DFT results

| crystal | symmetry | case | functional | result |
|---|---|---|---|---|
| LaTe3 | Cmcm | +2% uniaxial strain along [010] | PBE+D3(BJ) | volume per atom 31.6 Å^3/atom |
| orthorhombic Ni3Zn3GaSb | No. 38 | pressure: 4 GPa | LAK | calculated band gap 0.00 eV |
| HfVO4 | P21/c | -1.6% uniaxial strain along [010] | MACE-MPA-0 (machine-learned potential) | energy difference ΔE with respect to the unstrained lattice 1.279 meV per atom; stress along the uniaxial loading direction (positive for tension) -2.188 GPa |
| orthorhombic MnNi2Ge2 | No. 63 | under biaxial strain of -2% in the (100) plane | PET-MAD-S 1.6 (machine-learned potential) | volume per atom 13.3 Å^3/atom |
| monoclinic strontium tellurite | No. 11 | - | DFT-PBEsol | ΔEf -2.01 eV atom⁻¹ |
| monoclinic Fe4PtNi5 | No. 10 | - | DFT-PBE | electronic density of states near the Fermi level (within about 0.2 eV) 0.743 states/eV per atom; spin polarisation near the Fermi level -46.08 %; maximum site-projected spin moment 2.716 Bohr magnetons |
| Sr5Si3 | I4/mcm | +0.5% biaxial strain in the (001) plane | DFT-PBEsol | ε⊥ (normal to the (001) plane) -0.434 % |
| GeSe | - | sheet, +1.5% biaxial strain in its plane | DFT-PBEsol | ionization potential (IP) 4.52 eV |